Relaxed structures from a DFT study of the reaction O-Mg(EtCp)* + O3 → O-Mg(EtCpO3)* (oxidant's insertion; following O-H* + Mg(EtCp)2 → O-Mg(EtCp)* + EtCpH; the grafted Mg is bonded to one O and one OH of the surface) on α-cristobalite SiO2(101) with 4.9 single silanols per nm²

They can include metastable forms and reference structures, such as a clean host or a free molecule. Learned potentials proposed many of the starting structures, and made any amorphous part.

A molecule (C14H18Mg), relaxed in r2SCAN+rVV10:
33
C14H18Mg
Mg -0.96 0.835 -0.229
C -1.432 -1.332 0.459
C -0.583 -0.754 1.44
C 0.765 -1.259 1.859
C 0.67 -2.299 2.978
C -1.286 0.34 2.011
C -2.56 0.433 1.391
C -2.65 -0.603 0.428
H -1.194 -2.195 -0.148
H 1.384 -0.422 2.196
H 1.28 -1.701 1
H 1.659 -2.657 3.27
H 0.185 -1.874 3.858
H 0.077 -3.157 2.656
H -0.912 0.983 2.796
H -3.326 1.16 1.618
H -3.499 -0.808 -0.208
C 0.741 2.336 -0.709
C 0.904 1.226 -1.581
C 2.107 0.329 -1.639
C 1.809 -1.087 -2.12
C -0.25 1.17 -2.408
C -1.111 2.244 -2.054
C -0.497 2.966 -1.003
H 1.453 2.652 0.04
H 2.856 0.778 -2.301
H 2.572 0.292 -0.649
H 1.417 -1.084 -3.138
H 1.066 -1.57 -1.482
H 2.71 -1.7 -2.115
H -0.438 0.445 -3.186
H -2.061 2.473 -2.515
H -0.897 3.842 -0.514

A slab (C7H24MgO64Si32), relaxed in r2SCAN+rVV10 with the first 40 atoms held:
128
Lattice="12.8567 0 0 -2.0524 12.6918 0 0 0 25" pbc="T T F"
H 7.08 2.814 6
H 3.353 5.987 6
H -0.375 9.16 6
H 8.755 12.333 6
H 1.73 0.184 6.474
H 10.859 3.357 6.474
H 7.132 6.53 6.474
H 3.405 9.703 6.474
O 5.86 1.102 7.332
O 2.133 4.275 7.332
O 11.262 7.448 7.332
O 7.535 10.621 7.332
Si 6.589 2.542 7.355
Si 2.862 5.715 7.355
Si -0.866 8.888 7.355
Si 8.264 12.061 7.355
Si 2.254 0.295 7.843
O 9.267 0.518 7.774
Si 11.383 3.467 7.843
O 5.539 3.691 7.774
Si 7.656 6.64 7.843
O 1.812 6.864 7.774
Si 3.929 9.813 7.843
O 10.941 10.037 7.774
O 0 2.816 7.898
O 9.129 5.989 7.898
O 5.402 9.162 7.898
O 1.675 12.335 7.898
Si 5.232 0.017 8.345
O 2.383 1.84 8.29
Si 1.505 3.19 8.345
O 11.512 5.013 8.29
Si 10.634 6.363 8.345
O 7.785 8.186 8.29
Si 6.907 9.536 8.345
O 4.058 11.358 8.29
O 7.806 2.577 8.414
O 4.078 5.75 8.414
O 0.351 8.923 8.414
O 9.481 12.096 8.414
Si 9.106 1.721 8.847
O 10.407 2.676 8.865
Si 5.377 4.89 8.856
O 6.679 5.847 8.864
Si 1.65 8.067 8.859
O 2.957 9.017 8.862
Si 10.782 11.237 8.855
O -0.777 12.198 8.861
O 5.262 0.671 9.813
O 1.523 3.838 9.822
O 10.64 7.002 9.826
O 6.913 10.163 9.833
O 8.921 1.145 10.348
O 5.189 4.303 10.351
O 1.452 7.521 10.366
O 10.598 10.669 10.356
Si 4.54 0.406 11.226
O 0.039 2.203 11.237
O 1.728 11.679 11.189
Si 0.843 3.611 11.261
O 9.139 5.388 11.258
Si 9.956 6.788 11.266
O 5.461 8.527 11.302
Si 6.248 9.938 11.28
O 3.529 1.625 11.537
O -0.161 4.831 11.589
O 8.963 8.019 11.593
O 5.235 11.166 11.591
Si 9.402 1.39 11.874
Si 5.632 4.512 11.897
Si 1.908 7.749 11.909
Si 11.084 10.893 11.89
O 10.858 0.772 12.158
O 9.502 2.957 12.231
O 7.109 3.919 12.17
O 3.371 7.111 12.153
O -0.312 10.288 12.153
O -1.67 12.469 12.242
O 5.732 6.079 12.262
O 2.037 9.302 12.309
O 5.715 0.456 12.355
Si 12.41 1.15 12.376
O 1.998 3.607 12.395
Si 8.653 4.323 12.386
O 11.111 6.791 12.398
Si 4.917 7.465 12.413
O 7.411 9.998 12.405
Si 1.235 10.717 12.433
Si 3.308 2.711 12.721
Si -0.409 5.945 12.743
Si 8.74 9.136 12.748
Si 5.008 12.334 12.673
O 8.337 0.609 12.824
O 4.581 3.705 12.832
O 0.845 6.954 12.843
O 10.009 10.132 12.837
O -0.214 1.827 13.841
O 1.544 11.473 13.791
O 8.898 4.971 13.861
O 5.127 8.092 13.896
H 3.157 0.955 14.094
O 2.977 1.91 14.101
H 0.694 1.787 14.174
H 9.815 4.957 14.17
O -0.763 5.206 14.153
H 6.038 8.128 14.216
O 8.389 8.42 14.168
O 4.672 11.659 14.154
H -0.366 4.345 14.319
H 8.816 7.582 14.37
H 6.264 1.848 14.641
H 5.412 11.423 14.724
Mg 2.847 11.569 15.151
H 7.207 3.067 15.496
C 6.432 2.308 15.619
H 5.508 2.817 15.896
H 7.793 0.82 16.386
H 3.866 1.245 16.722
C 6.835 1.273 16.666
C 5.824 0.185 16.889
C 4.409 0.326 16.892
C 4.055 11.515 17.163
C 1.778 11.755 17.187
C 2.827 10.82 17.345
H 5.045 11.086 17.262
H 0.721 11.543 17.259
H 7.024 1.786 17.616
H 2.718 9.775 17.596

A slab (C7H24MgO64Si32), relaxed in r2SCAN+rVV10 with the first 40 atoms held:
128
Lattice="12.8567 0 0 -2.0524 12.6918 0 0 0 25" pbc="T T F"
H 7.08 2.814 6
H 3.353 5.987 6
H -0.375 9.16 6
H 8.755 12.333 6
H 1.73 0.184 6.474
H 10.859 3.357 6.474
H 7.132 6.53 6.474
H 3.405 9.703 6.474
O 5.86 1.102 7.332
O 2.133 4.275 7.332
O 11.262 7.448 7.332
O 7.535 10.621 7.332
Si 6.589 2.542 7.355
Si 2.862 5.715 7.355
Si -0.866 8.888 7.355
Si 8.264 12.061 7.355
Si 2.254 0.295 7.843
O 9.267 0.518 7.774
Si 11.383 3.467 7.843
O 5.539 3.691 7.774
Si 7.656 6.64 7.843
O 1.812 6.864 7.774
Si 3.929 9.813 7.843
O 10.941 10.037 7.774
O 0 2.816 7.898
O 9.129 5.989 7.898
O 5.402 9.162 7.898
O 1.675 12.335 7.898
Si 5.232 0.017 8.345
O 2.383 1.84 8.29
Si 1.505 3.19 8.345
O 11.512 5.013 8.29
Si 10.634 6.363 8.345
O 7.785 8.186 8.29
Si 6.907 9.536 8.345
O 4.058 11.358 8.29
O 7.806 2.577 8.414
O 4.078 5.75 8.414
O 0.351 8.923 8.414
O 9.481 12.096 8.414
Si 1.646 8.065 8.848
Si 9.104 1.718 8.862
O 10.407 2.674 8.861
Si 5.378 4.894 8.852
O 6.679 5.85 8.865
O 2.956 9.012 8.866
Si 10.784 11.24 8.854
O -0.775 12.199 8.861
O 5.242 0.671 9.815
O 1.519 3.833 9.823
O 10.651 7.008 9.82
O 6.954 10.117 9.846
O 1.408 7.489 10.338
O 8.911 1.17 10.369
O 5.178 4.36 10.366
O 10.627 10.674 10.358
O 0.001 2.212 11.233
O 9.141 5.383 11.232
Si 9.947 6.791 11.249
O 1.722 11.714 11.236
Si 4.572 0.437 11.259
Si 0.819 3.608 11.254
O 5.357 8.631 11.348
Si 6.246 9.999 11.284
O 5.309 11.285 11.481
O 3.554 1.657 11.574
O -0.181 4.837 11.567
O 8.946 8.02 11.552
Si 9.334 1.387 11.922
Si 5.614 4.571 11.91
Si 1.859 7.711 11.873
Si 11.057 10.924 11.902
O 3.326 7.066 12.098
O 10.812 0.794 12.19
O 7.085 3.99 12.187
O 2.019 9.273 12.238
O -0.331 10.337 12.224
O 9.452 2.965 12.276
O 5.706 6.147 12.313
O -1.709 12.496 12.252
O 5.72 0.461 12.385
Si 12.361 1.175 12.386
O 1.967 3.61 12.394
Si 8.641 4.352 12.387
O 11.093 6.794 12.39
Si 4.845 7.503 12.367
Si 1.235 10.681 12.396
O 7.371 9.93 12.453
Si 3.301 2.758 12.734
Si -0.442 5.929 12.736
Si 8.744 9.104 12.748
O 4.549 3.788 12.84
O 0.816 6.945 12.841
O 9.97 10.155 12.815
Si 4.983 12.259 12.763
O 8.281 0.622 12.873
O -0.239 1.872 13.84
O 8.877 5.07 13.836
O 1.567 11.34 13.847
O 5.024 8.16 13.893
O 4.668 11.375 14.032
O 2.964 2.023 14.147
O -0.784 5.173 14.136
H 2.517 11.382 14.06
H 0.668 1.815 14.171
H 9.781 5.031 14.18
H 8.675 7.372 14.161
O 8.593 8.333 14.162
H 3.372 1.167 14.318
H -0.449 4.277 14.257
H 5.175 7.515 14.6
H 7.684 11.773 14.72
Mg 5.218 9.9 15.055
H 8.88 10.892 15.678
C 8.239 11.775 15.663
H 8.884 12.656 15.657
H 7.722 8.891 16.439
C 6.736 9.247 16.695
H 8.729 0.009 16.828
H 5.552 7.357 16.835
C 5.581 8.44 16.871
C 6.377 10.602 16.93
C 7.287 11.794 16.86
C 4.497 9.292 17.202
C 4.993 10.619 17.246
H 3.485 8.982 17.422
H 4.415 11.506 17.463
H 7.876 11.856 17.782

A slab (C7H24MgO64Si32), relaxed in r2SCAN+rVV10 with the first 40 atoms held:
128
Lattice="12.8567 0 0 -2.0524 12.6918 0 0 0 25" pbc="T T F"
H 7.08 2.814 6
H 3.353 5.987 6
H -0.375 9.16 6
H 8.755 12.333 6
H 1.73 0.184 6.474
H 10.859 3.357 6.474
H 7.132 6.53 6.474
H 3.405 9.703 6.474
O 5.86 1.102 7.332
O 2.133 4.275 7.332
O 11.262 7.448 7.332
O 7.535 10.621 7.332
Si 6.589 2.542 7.355
Si 2.862 5.715 7.355
Si -0.866 8.888 7.355
Si 8.264 12.061 7.355
Si 2.254 0.295 7.843
O 9.267 0.518 7.774
Si 11.383 3.467 7.843
O 5.539 3.691 7.774
Si 7.656 6.64 7.843
O 1.812 6.864 7.774
Si 3.929 9.813 7.843
O 10.941 10.037 7.774
O 0 2.816 7.898
O 9.129 5.989 7.898
O 5.402 9.162 7.898
O 1.675 12.335 7.898
Si 5.232 0.017 8.345
O 2.383 1.84 8.29
Si 1.505 3.19 8.345
O 11.512 5.013 8.29
Si 10.634 6.363 8.345
O 7.785 8.186 8.29
Si 6.907 9.536 8.345
O 4.058 11.358 8.29
O 7.806 2.577 8.414
O 4.078 5.75 8.414
O 0.351 8.923 8.414
O 9.481 12.096 8.414
Si 1.638 8.063 8.839
Si 9.106 1.72 8.853
O 10.408 2.674 8.865
Si 5.378 4.898 8.865
O 6.684 5.846 8.862
O 2.953 9.006 8.869
Si 10.785 11.237 8.857
O -0.777 12.2 8.86
O 5.258 0.633 9.835
O 1.541 3.83 9.824
O 10.652 7.004 9.822
O 6.957 10.15 9.836
O 1.315 7.453 10.296
O 8.918 1.154 10.359
O 5.194 4.41 10.4
O 10.639 10.658 10.357
O 0.114 2.118 11.205
O 9.227 5.314 11.235
O 5.487 8.472 11.222
O 1.748 11.637 11.24
Si 4.59 0.351 11.277
Si 0.875 3.547 11.26
Si 9.999 6.74 11.267
Si 6.297 9.876 11.276
O 3.603 1.579 11.629
O -0.173 4.724 11.607
O 8.972 7.931 11.625
O 5.262 11.085 11.587
O 3.355 6.939 11.824
Si 1.882 7.601 11.793
Si 9.413 1.355 11.889
Si -1.735 10.849 11.898
Si 5.632 4.586 11.956
O 10.889 0.763 12.123
O 7.118 4.008 12.185
O 2.095 9.151 12.195
O -0.271 10.234 12.175
O 9.46 2.91 12.307
Si 4.798 7.478 12.299
O -1.642 12.417 12.281
O 5.778 0.362 12.39
Si 12.445 1.106 12.365
O 2.027 3.559 12.395
Si 8.68 4.321 12.401
O 11.17 6.747 12.382
O 7.432 9.886 12.426
Si 1.299 10.587 12.426
O 5.683 6.135 12.462
Si -0.392 5.855 12.748
Si 5.064 12.232 12.705
O 8.39 0.514 12.835
Si 3.351 2.705 12.766
O 0.901 6.827 12.818
Si 8.79 9.057 12.783
O 10.031 10.089 12.816
O 4.606 3.721 12.858
O 4.645 8.389 13.659
O -0.197 1.823 13.814
O 8.925 5.029 13.847
O 1.832 11.068 13.829
O 4.813 11.44 14.146
H 0.695 1.757 14.181
O 3.004 1.984 14.183
H 9.835 5.027 14.177
O -0.752 5.14 14.165
O 8.624 8.371 14.237
H -0.415 4.249 14.311
H 8.579 7.409 14.281
H 3.434 1.143 14.376
Mg 3.308 9.927 14.375
H 4.658 7.913 14.568
H 5.602 11.236 14.663
H 2.442 6.543 15.671
C 3.006 7.411 15.986
H 6.79 9.139 16.112
C 4.397 7.449 16.249
C 2.484 8.694 16.191
H 1.44 8.975 16.158
H 5.068 6.598 16.251
C 4.749 8.766 16.639
C 3.572 9.544 16.604
H 5.82 11.386 16.828
C 6.133 9.228 16.988
H 3.467 10.557 16.976
C 6.205 10.647 17.537
H 6.56 8.54 17.726
H 7.234 10.923 17.771
H 5.611 10.748 18.447

A slab (C7H24MgO64Si32), relaxed in r2SCAN+rVV10 with the first 40 atoms held:
128
Lattice="12.8567 0 0 -2.0524 12.6918 0 0 0 25" pbc="T T F"
H 7.08 2.814 6
H 3.353 5.987 6
H -0.375 9.16 6
H 8.755 12.333 6
H 1.73 0.184 6.474
H 10.859 3.357 6.474
H 7.132 6.53 6.474
H 3.405 9.703 6.474
O 5.86 1.102 7.332
O 2.133 4.275 7.332
O 11.262 7.448 7.332
O 7.535 10.621 7.332
Si 6.589 2.542 7.355
Si 2.862 5.715 7.355
Si -0.866 8.888 7.355
Si 8.264 12.061 7.355
Si 2.254 0.294 7.843
O 9.266 0.518 7.774
Si 11.383 3.467 7.843
O 5.539 3.691 7.774
Si 7.656 6.64 7.843
O 1.812 6.864 7.774
Si 3.929 9.813 7.843
O 10.942 10.037 7.774
O 0 2.816 7.898
O 9.129 5.989 7.898
O 5.402 9.162 7.898
O 1.675 12.335 7.898
Si 5.232 0.017 8.345
O 2.383 1.84 8.29
Si 1.505 3.19 8.345
O 11.512 5.013 8.29
Si 10.634 6.363 8.345
O 7.785 8.186 8.29
Si 6.907 9.536 8.345
O 4.058 11.358 8.29
O 7.806 2.577 8.414
O 4.078 5.75 8.414
O 0.351 8.923 8.414
O 9.48 12.096 8.414
Si 9.105 1.72 8.851
O 10.407 2.675 8.865
Si 5.376 4.889 8.855
O 6.678 5.847 8.865
Si 1.651 8.068 8.859
O 2.958 9.017 8.862
Si 10.779 11.238 8.852
O -0.777 12.195 8.863
O 5.288 0.682 9.805
O 1.519 3.82 9.832
O 10.645 6.999 9.827
O 6.907 10.169 9.833
O 5.182 4.3 10.348
O 10.571 10.663 10.346
O 8.919 1.141 10.352
O 1.463 7.534 10.373
O 1.732 11.672 11.106
Si 4.548 0.399 11.204
O 9.166 5.357 11.249
O 0.022 2.2 11.261
Si 0.851 3.593 11.28
Si 9.967 6.766 11.268
O 5.482 8.499 11.279
Si 6.253 9.92 11.282
O 3.528 1.611 11.505
O -0.127 4.833 11.617
O 8.96 7.984 11.602
O 5.226 11.124 11.633
Si 9.391 1.367 11.884
Si 5.63 4.49 11.894
Si 1.917 7.771 11.915
Si 11.072 10.88 11.873
O 7.114 3.909 12.149
O -0.315 10.275 12.093
O 10.848 0.747 12.165
O 3.378 7.136 12.177
O -1.677 12.451 12.234
O 5.708 0.436 12.346
O 9.497 2.931 12.253
O 5.721 6.055 12.273
O 2.044 9.329 12.312
Si 12.399 1.13 12.388
O 2.006 3.564 12.415
Si 8.657 4.306 12.382
O 11.122 6.781 12.4
Si 4.936 7.457 12.408
O 7.419 9.973 12.403
Si 1.219 10.741 12.361
Si 3.322 2.665 12.721
Si 8.747 9.111 12.748
Si 4.987 12.312 12.695
O 8.322 0.581 12.828
O 4.59 3.669 12.826
Si -0.39 5.954 12.758
O 10.018 10.103 12.831
O 0.853 6.982 12.851
O 1.523 11.544 13.696
O 8.888 4.974 13.85
O -0.221 1.777 13.864
O 5.186 8.106 13.878
H 3.204 0.86 14.019
O 3.031 1.819 14.079
H 0.683 1.715 14.202
H 9.793 4.935 14.186
O -0.737 5.241 14.181
H 6.1 8.102 14.191
O 8.4 8.406 14.176
O 4.628 11.644 14.184
H -0.288 4.418 14.395
H 8.822 7.564 14.377
H 5.345 11.183 14.637
H 0.13 8.73 15.037
Mg 2.802 10.997 14.987
H -0.598 11.145 15.233
H 2.729 8.024 15.518
H 10.961 10.015 15.638
C -0.916 10.381 15.947
C 0.096 9.242 16.005
C 2.677 8.957 16.062
C 1.489 9.664 16.382
H 4.819 9.349 16.557
C 3.786 9.666 16.602
H -0.253 8.489 16.722
H -1.033 10.859 16.922
C 1.871 10.827 17.101
C 3.288 10.827 17.241
H 1.203 11.581 17.491
H 3.872 11.564 17.775

A slab (C7H24MgO64Si32), relaxed in r2SCAN+rVV10 with the first 40 atoms held:
128
Lattice="12.8567 0 0 -2.0524 12.6918 0 0 0 27.5" pbc="T T F"
H 7.08 2.814 6
H 3.353 5.987 6
H -0.375 9.16 6
H 8.755 12.333 6
H 1.73 0.184 6.474
H 10.859 3.357 6.474
H 7.132 6.53 6.474
H 3.405 9.703 6.474
O 5.86 1.102 7.332
O 2.133 4.275 7.332
O 11.262 7.448 7.332
O 7.535 10.621 7.332
Si 6.589 2.542 7.355
Si 2.862 5.715 7.355
Si -0.866 8.888 7.355
Si 8.264 12.061 7.355
Si 2.254 0.294 7.843
O 9.266 0.518 7.774
Si 11.383 3.467 7.843
O 5.539 3.691 7.774
Si 7.656 6.64 7.843
O 1.812 6.864 7.774
Si 3.929 9.813 7.843
O 10.942 10.037 7.774
O 0 2.816 7.898
O 9.129 5.989 7.898
O 5.402 9.162 7.898
O 1.675 12.335 7.898
Si 5.232 0.017 8.345
O 2.383 1.84 8.29
Si 1.505 3.19 8.345
O 11.512 5.013 8.29
Si 10.634 6.363 8.345
O 7.785 8.186 8.29
Si 6.907 9.536 8.345
O 4.058 11.358 8.29
O 7.806 2.577 8.414
O 4.078 5.75 8.414
O 0.351 8.923 8.414
O 9.48 12.096 8.414
Si 9.105 1.72 8.851
O 10.407 2.675 8.865
Si 5.376 4.889 8.855
O 6.679 5.846 8.864
Si 1.651 8.068 8.859
O 2.957 9.017 8.861
Si 10.779 11.238 8.852
O -0.777 12.195 8.863
O 5.288 0.682 9.805
O 1.519 3.82 9.832
O 10.646 6.998 9.828
O 6.908 10.169 9.832
O 5.18 4.3 10.348
O 10.571 10.663 10.346
O 8.919 1.143 10.352
O 1.465 7.534 10.373
O 1.732 11.671 11.106
Si 4.548 0.399 11.203
O 9.168 5.355 11.25
O 0.023 2.199 11.262
Si 0.852 3.593 11.281
Si 9.968 6.764 11.268
O 5.484 8.497 11.278
Si 6.254 9.919 11.281
O 3.528 1.61 11.506
O -0.127 4.832 11.618
O 8.96 7.982 11.602
O 5.225 11.122 11.634
Si 9.391 1.366 11.884
Si 5.63 4.489 11.894
Si 1.919 7.771 11.915
Si 11.072 10.879 11.873
O 7.114 3.907 12.144
O -0.315 10.274 12.093
O 10.848 0.747 12.165
O 3.379 7.138 12.18
O -1.677 12.45 12.235
O 5.708 0.435 12.345
O 9.496 2.93 12.257
O 5.722 6.054 12.273
O 2.045 9.33 12.312
Si 12.399 1.13 12.389
O 2.007 3.563 12.416
Si 8.656 4.305 12.381
O 11.123 6.78 12.401
Si 4.938 7.456 12.408
O 7.42 9.973 12.402
Si 1.219 10.74 12.361
Si 3.322 2.664 12.722
Si 8.747 9.109 12.748
Si 4.986 12.31 12.695
O 8.322 0.579 12.828
O 4.591 3.668 12.827
Si -0.388 5.954 12.759
O 10.019 10.101 12.831
O 0.855 6.982 12.851
O 1.522 11.544 13.696
O 8.882 4.974 13.849
O -0.222 1.776 13.865
O 5.192 8.106 13.877
H 3.204 0.859 14.019
O 3.031 1.818 14.08
H 0.682 1.713 14.204
H 9.785 4.931 14.191
O -0.732 5.242 14.183
H 6.107 8.103 14.187
O 8.4 8.403 14.175
O 4.627 11.643 14.184
H -0.283 4.418 14.396
H 8.816 7.559 14.373
H 5.344 11.181 14.637
H 0.137 8.708 15.018
Mg 2.801 10.991 14.985
H -0.607 11.117 15.229
H 2.741 8.017 15.495
H 10.96 9.976 15.629
C -0.918 10.347 15.939
C 2.684 8.945 16.047
C 0.101 9.214 15.99
C 1.491 9.642 16.371
H 4.823 9.345 16.549
C 3.788 9.656 16.594
H -0.243 8.455 16.702
H -1.036 10.819 16.917
C 1.866 10.801 17.099
C 3.282 10.809 17.242
H 1.192 11.548 17.494
H 3.86 11.545 17.783

A slab (C7H24MgO67Si32), relaxed in r2SCAN+rVV10 with the first 40 atoms held:
131
Lattice="12.8567 0 0 -2.0524 12.6918 0 0 0 27.5" pbc="T T F"
H 7.08 2.814 6
H 3.353 5.987 6
H -0.375 9.16 6
H 8.755 12.333 6
H 1.73 0.184 6.474
H 10.859 3.357 6.474
H 7.132 6.53 6.474
H 3.405 9.703 6.474
O 5.86 1.102 7.332
O 2.133 4.275 7.332
O 11.262 7.448 7.332
O 7.535 10.621 7.332
Si 6.589 2.542 7.355
Si 2.862 5.715 7.355
Si -0.866 8.888 7.355
Si 8.264 12.061 7.355
Si 2.254 0.294 7.843
O 9.266 0.518 7.774
Si 11.383 3.467 7.843
O 5.539 3.691 7.774
Si 7.656 6.64 7.843
O 1.812 6.864 7.774
Si 3.929 9.813 7.843
O 10.942 10.037 7.774
O 0 2.816 7.898
O 9.129 5.989 7.898
O 5.402 9.162 7.898
O 1.675 12.335 7.898
Si 5.232 0.017 8.345
O 2.383 1.84 8.29
Si 1.505 3.19 8.345
O 11.512 5.013 8.29
Si 10.634 6.363 8.345
O 7.785 8.186 8.29
Si 6.907 9.536 8.345
O 4.058 11.358 8.29
O 7.806 2.577 8.414
O 4.078 5.75 8.414
O 0.351 8.923 8.414
O 9.48 12.096 8.414
Si 9.105 1.72 8.851
O 10.407 2.675 8.865
Si 5.376 4.889 8.855
O 6.678 5.847 8.865
Si 1.652 8.069 8.858
O 2.958 9.018 8.862
Si 10.779 11.238 8.852
O -0.777 12.195 8.863
O 5.289 0.681 9.806
O 1.516 3.818 9.833
O 10.645 6.999 9.827
O 6.908 10.172 9.831
O 5.181 4.298 10.347
O 10.57 10.66 10.344
O 8.917 1.14 10.351
O 1.468 7.534 10.373
O 1.732 11.67 11.105
Si 4.549 0.397 11.204
O 0.026 2.197 11.268
Si 0.853 3.591 11.284
O 9.175 5.352 11.252
Si 9.97 6.764 11.269
O 5.489 8.495 11.273
Si 6.257 9.918 11.28
O 3.53 1.608 11.507
O -0.125 4.83 11.626
O 8.959 7.978 11.606
O 5.224 11.116 11.638
Si 9.394 1.363 11.882
Si 5.635 4.485 11.891
Si 1.925 7.769 11.913
Si 11.073 10.875 11.871
O 7.12 3.903 12.14
O -0.314 10.268 12.087
O 10.85 0.739 12.158
O 3.386 7.138 12.178
O -1.673 12.445 12.232
O 5.707 0.429 12.348
O 9.501 2.926 12.255
O 5.728 6.051 12.269
O 2.049 9.328 12.314
Si 12.401 1.123 12.39
O 2.012 3.564 12.416
Si 8.661 4.301 12.382
O 11.129 6.785 12.397
Si 4.947 7.453 12.404
O 7.423 9.973 12.401
Si 1.218 10.737 12.357
Si 3.326 2.664 12.723
Si 8.748 9.108 12.749
Si 4.989 12.309 12.695
O 8.324 0.576 12.827
O 4.596 3.666 12.825
Si -0.386 5.957 12.762
O 10.022 10.097 12.83
O 0.863 6.98 12.85
O 1.521 11.538 13.694
O -0.229 1.761 13.869
O 8.883 4.967 13.85
O 5.204 8.104 13.872
H 3.206 0.86 14.021
O 3.038 1.819 14.082
H 0.671 1.702 14.215
H 9.783 4.922 14.2
O -0.74 5.263 14.19
H 6.119 8.097 14.182
O 8.393 8.409 14.178
O 4.633 11.64 14.188
H 8.828 7.58 14.4
H -0.25 4.48 14.456
H 5.359 11.187 14.636
H 0.149 8.624 14.939
Mg 2.811 10.97 14.96
H -0.664 11.018 15.254
H 2.777 7.962 15.394
H 10.951 9.818 15.631
C 0.12 9.108 15.922
C -0.934 10.209 15.937
C 2.708 8.875 15.969
C 1.496 9.563 16.288
H 4.829 9.264 16.527
C 3.794 9.574 16.546
H -0.17 8.324 16.635
H -1.048 10.63 16.938
C 1.845 10.689 17.06
C 3.263 10.682 17.25
H 1.16 11.402 17.492
H 3.823 11.392 17.842
O 1.967 8.119 18.757
O 0.707 8.212 18.961
O 2.707 9.023 19.255

A slab (C7H24MgO67Si32), relaxed in r2SCAN+rVV10 with the first 40 atoms held:
131
Lattice="12.8567 0 0 -2.0524 12.6918 0 0 0 27.5" pbc="T T F"
H 7.08 2.814 6
H 3.353 5.987 6
H -0.375 9.16 6
H 8.755 12.333 6
H 1.73 0.184 6.474
H 10.859 3.357 6.474
H 7.132 6.53 6.474
H 3.405 9.703 6.474
O 5.86 1.102 7.332
O 2.133 4.275 7.332
O 11.262 7.448 7.332
O 7.535 10.621 7.332
Si 6.589 2.542 7.355
Si 2.862 5.715 7.355
Si -0.866 8.888 7.355
Si 8.264 12.061 7.355
Si 2.254 0.294 7.843
O 9.266 0.518 7.774
Si 11.383 3.467 7.843
O 5.539 3.691 7.774
Si 7.656 6.64 7.843
O 1.812 6.864 7.774
Si 3.929 9.813 7.843
O 10.942 10.037 7.774
O 0 2.816 7.898
O 9.129 5.989 7.898
O 5.402 9.162 7.898
O 1.675 12.335 7.898
Si 5.232 0.017 8.345
O 2.383 1.84 8.29
Si 1.505 3.19 8.345
O 11.512 5.013 8.29
Si 10.634 6.363 8.345
O 7.785 8.186 8.29
Si 6.907 9.536 8.345
O 4.058 11.358 8.29
O 7.806 2.577 8.414
O 4.078 5.75 8.414
O 0.351 8.923 8.414
O 9.48 12.096 8.414
Si 9.105 1.72 8.851
O 10.407 2.675 8.865
Si 5.376 4.889 8.855
O 6.678 5.847 8.864
Si 1.651 8.068 8.858
O 2.957 9.017 8.862
Si 10.78 11.238 8.853
O -0.777 12.195 8.863
O 5.282 0.676 9.808
O 1.521 3.822 9.831
O 10.647 7.001 9.826
O 6.908 10.17 9.832
O 5.183 4.301 10.348
O 10.575 10.664 10.348
O 8.919 1.143 10.352
O 1.459 7.529 10.369
O 1.746 11.667 11.143
Si 4.553 0.398 11.214
O 9.173 5.356 11.247
O 0.04 2.187 11.255
Si 0.855 3.588 11.279
Si 9.972 6.766 11.267
O 5.488 8.502 11.284
Si 6.259 9.923 11.284
O 3.532 1.608 11.517
O -0.137 4.816 11.62
O 8.964 7.982 11.603
O 5.231 11.127 11.635
Si 9.399 1.368 11.882
Si 5.639 4.491 11.892
Si 1.923 7.751 11.909
Si 11.079 10.875 11.875
O 7.122 3.905 12.142
O -0.305 10.272 12.088
O 10.856 0.745 12.155
O 3.386 7.118 12.154
O -1.671 12.444 12.245
O 9.506 2.932 12.254
O 5.736 6.056 12.27
O 2.049 9.306 12.321
O 5.717 0.444 12.35
Si 12.407 1.125 12.386
O 2.012 3.568 12.412
Si 8.663 4.305 12.38
O 11.131 6.781 12.395
Si 4.94 7.451 12.402
O 7.428 9.977 12.402
Si 1.229 10.72 12.384
Si 3.327 2.672 12.724
Si 4.996 12.317 12.696
O 8.333 0.582 12.83
O 4.597 3.673 12.825
Si -0.39 5.942 12.758
O 0.867 6.954 12.846
Si 8.752 9.109 12.751
O 10.027 10.096 12.833
O 1.535 11.491 13.74
O 8.888 4.976 13.847
O -0.224 1.782 13.858
O 5.166 8.096 13.878
H 3.216 0.884 14.05
O 3.032 1.84 14.09
H 0.678 1.726 14.204
H 9.791 4.933 14.192
O -0.744 5.239 14.183
H 6.077 8.101 14.199
O 8.398 8.402 14.175
O 4.638 11.652 14.185
H -0.297 4.417 14.408
H 8.808 7.553 14.372
H 0.092 8.798 14.612
H 5.371 11.25 14.666
Mg 2.828 10.976 15.017
H -0.519 10.385 15.086
C -0.436 9.342 15.398
H 11.411 8.93 15.467
H 2.852 8.013 15.871
C 2.853 9.008 16.291
H 5.021 9.458 16.457
C 3.997 9.77 16.607
C 0.287 9.218 16.74
C 1.7 9.715 16.757
H 0.297 8.168 17.046
C 3.565 10.987 17.212
C 2.154 10.965 17.272
H -0.271 9.754 17.511
H 4.204 11.767 17.602
H 1.526 11.718 17.726
O 2.159 8.594 19
O 2.915 9.372 19.665
O 2.351 10.358 20.247
